At the r2SCAN level, SnZnSi2O6 (space group C2/c) shows a formation energy of -2.38 eV/atom.